| Formula | Case | Theory | Length of the new Cl-Al bond in the product [Å] |
|---|---|---|---|
| α-AlF3(11-20) | ligand transfer F* + SiCl4 → Cl* + SiFCl3, which hands Cl to a top Al atom (originally bonded to 5 F), 1.39 nm² cell | r²SCAN+rVV10 | 2.10 |